trigonal ordered In0.5Ga0.5Se0.75Te0.25 [P3m1]
functional: DFT-HSE06
theoretical band-gap energy: 0.7 eV